Computed values

Q: What does r²SCAN with semicore states give for an O atom (bonded to 1 In and 2 Ga at 1.80 to 2.09 Å) in amorphous oxide with a metal composition of In:Ga:Zn = 1:1:2 (pristine structure from quench run 2) (remark: such values missed their lab check; a learned potential made the glass)?
A: The ¹⁷O C_Q is 3.88 MHz.

Task: estimate the LAK on r²SCAN geometries result for an O atom (bonded to 2 In and 1 Ga; 3.06 Å from the defect) at an O vacancy holding one H (charge -1; as H on metal; the missing O was bonded to 3 In and 1 Ga; nearest metals In at 1.6 Å, In at 1.8 Å, In at 2.2 Å, Zn at 3.5 Å and Ga at 3.6 Å) in amorphous InGaZnO4 (remark: such values missed their lab check; a learned potential made the glass; metals trap two of the electrons, and in HSE06 such forms are almost never as stable as charge +1).
Answer: ¹⁷O C_Q 4.19 MHz

Q: What does HSE06 on r²SCAN geometries give for an O atom (bonded to 2 In and 1 Ga; to 3 In without the defect; 2.41 Å from the defect) at an O vacancy holding two H (charge 0; as two H on metals; the missing O was bonded to 4 In; nearest metals In at 2.1 Å, In at 2.2 Å, In at 2.6 Å, In at 2.6 Å and In at 3.5 Å) in amorphous In-Ga oxide (In:Ga = 2:1) (remark: such values missed their lab check; a learned potential made the glass)?
A: The ¹⁷O C_Q is 6.79 MHz.

Task: estimate the DFT-r2SCAN result for an O atom (bonded to 1 In and 2 Ga; to 1 In, 2 Ga and 1 Zn without the defect; 2.64 Å from the defect) at interstitial H (charge -1; as H on metal; nearest metals Ga at 1.7 Å, Zn at 1.7 Å, In at 3.0 Å, Ga at 3.0 Å and In at 3.2 Å) in amorphous oxide with a metal composition of In:Ga:Zn = 2:2:1 (remark: such values missed their lab check; a learned potential made the glass; usually not the lowest form at this charge; includes a lasting rearrangement of the glass).
Answer: ¹⁷O C_Q 4.89 MHz and electric field gradient asymmetry parameter 0.79

Task: estimate the DFT-r2SCAN result for an O atom (bonded to 2 In and 2 Ga; 3.20 Å from the defect) at interstitial H (charge -1; as H on metal; nearest metals Ga at 1.7 Å, In at 2.0 Å, Ga at 3.1 Å, Ga at 3.2 Å and Ga at 3.2 Å) in amorphous In-Ga-O with In:Ga = 1:5 (remark: such values missed their lab check; a learned potential made the glass; usually not the lowest form at this charge; includes a lasting rearrangement of the glass).
Answer: ¹⁷O C_Q -4.19 MHz and electric field gradient asymmetry parameter 0.81

Q: What does HSE06 on r²SCAN geometries give for an O atom (bonded to 2 In, 1 Ga and 1 Zn; 3.15 Å from the defect) at interstitial H (charge -1; as a hydroxyl; nearest metals In at 2.3 Å, Zn at 2.5 Å, In at 2.6 Å, Zn at 2.8 Å and In at 2.9 Å) in amorphous oxide with a metal composition of In:Ga:Zn = 4:2:3 (remark: such values missed their lab check; a learned potential made the glass; metals trap two of the electrons, and in HSE06 such forms are almost never as stable as charge +1; includes a lasting rearrangement of the glass)?
A: The ¹⁷O C_Q is 2.49 MHz.

Task: estimate the DFT-r2SCAN result for an O atom (bonded to 1 In, 2 Ga and 1 Zn; 3.66 Å from the defect) at interstitial H (charge +1; as a hydroxyl; nearest metals Ga at 2.4 Å, Zn at 2.5 Å, Zn at 2.8 Å, Zn at 2.9 Å and Zn at 2.9 Å) in amorphous oxide with a metal composition of In:Ga:Zn = 1:3:2 (remark: such values missed their lab check; a learned potential made the glass).
Answer: ¹⁷O C_Q 2.91 MHz and electric field gradient asymmetry parameter 0.57

Task: estimate the HSE06 on r²SCAN geometries result for an O atom (bonded to 2 In and 1 Ga; 2.56 Å from the defect) at interstitial H (charge -1; as H on metal; nearest metals Ga at 1.6 Å, Ga at 2.0 Å, Ga at 2.8 Å, In at 3.2 Å and In at 3.2 Å) in amorphous In-Ga-O with In:Ga = 1:1 (remark: such values missed their lab check; a learned potential made the glass; usually not the lowest form at this charge).
Answer: ¹⁷O C_Q 5.68 MHz